Crystal, Case, Theory, Remark, Binding energy offset of the hafnium 4f7/2 photoemission peak from the substrate's own peak [eV]
bare (001) surface of monoclinic HfO₂, "surface Hf atom (bonded to 6 O, and to Cl of the adsorbate; 1.1 Å below the adsorbate-free surface's top heavy atom) beside intact adsorbed TiCl4, coverage 0.95 per nm²", HSE06 ΔSCF on r2SCAN+rVV10 geometries, "its lab check passed, but had no case like this; the surface is metastable, as it has a lower form; at best metastable, as a reacted form is lower; less sure for a transition metal in a compound", 0.46